DFT results

According to r2SCAN, AlSbO$_{4}$ (aluminum antimonate) (Cmmm, orthorhombic) has a cell volume per atom of 10 A^3/atom.

According to r2SCAN, ordered ScSe$_{0.5}$S$_{0.5}$ (R3m, rhombohedral) has a cell volume per atom of 19 A^3/atom.

At the r²SCAN+DMFT at 600 K with a fixed double counting, paramagnetic, from the conductivity under 0.5 eV level, FeAlSi (I4mm, tetragonal) shows a DMFT plasma energy from the partial conductivity sum rule with a cutoff of 0.5 eV of 2.54 eV.

At the r2SCAN level, Ag$_{2}$SiO$_{3}$ (silver metasilicate) (Cmc2$_{1}$, orthorhombic) shows a heat of formation of -1.5 eV per atom.

At the r²SCAN+rVV10 level, LiAlTe$_{2}$ (lithium aluminum telluride) (I$\bar{4}$2d, tetragonal) shows a lowest zone-centre optical mode frequency of 53 cm-1, an ω$_{max}$(Γ) with LO–TO splitting of 359 cm-1 and a mean infrared-active phonon frequency of 236 cm-1.

At the r2SCAN level, KSr$_{2}$TaO$_{5}$ (Immm, orthorhombic) shows a density of 5.54 g/cm^3, an energy above the convex hull of competing phases of 4 meV per atom and a crystal binding energy relative to isolated atoms of 5.95 eV per atom.

At the r²SCAN, from the optical spectrum level, PbTaSe$_{2}$ (P$\bar{6}$m2, hexagonal) shows an ω$_{p}$,intra of 4.04 eV.

At the r²SCAN+rVV10 level, AuPO$_{4}$ (gold(III) phosphate) (C2/c, monoclinic) shows a highest AO figure of merit for longitudinal acoustic waves of 34.36 10⁻¹⁵ s³/kg, a max. Brillouin FOM (n⁷p²/ρv) of 423 10⁻⁹ m² s/kg and a pressure dependence of the mean index of refraction d⟨n⟩/dP of 21.75 10⁻³ per GPa.

According to HSE06, K$_{2}$Si$_{4}$O$_{9}$ (potassium tetrasilicate) (P$\bar{1}$, triclinic) has a theoretical band gap of 6.3 eV.

At the r²SCAN+rVV10 level, an ordered MgTe$_{0.75}$Se$_{0.25}$(110) slab (Pmn2$_{1}$, orthorhombic) shows a γ$_{surf}$ of 0.5 J/m2.

At the r2SCAN level, LaSc$_{4}$Cu$_{5}$ (P4/mmm, tetragonal) shows a heat of formation of -0.2 eV per atom.

According to Boltzmann equation in r²SCAN, beta-beryllium oxide has a wave-like tunneling fraction of the lattice thermal conductivity at 300 K from the Boltzmann transport equation with r2SCAN of 0.16 %, a κ$_{L}$ anisotropy (max/min) at 300 K from the r²SCAN phonon BTE of 1.84, a minimum over directions of the lattice thermal conductivity κ$_{l}$ at 300 K from r2SCAN Boltzmann transport of 160.80 W/m·K, a mean phonon Γ/ω at 300 K (r2SCAN BTE) of 0.28 % and an average lattice thermal conductivity at 300 K (r2SCAN) of 206.1 W/m·K. As measured, BeO (wurtzite, P63mc) has a thermal conductivity of 250 W/(m K) (ceramic).